Sr₄LaSbTe₂Se₂ in R3m by r2SCAN+rVV10 => incompressibility 43 GPa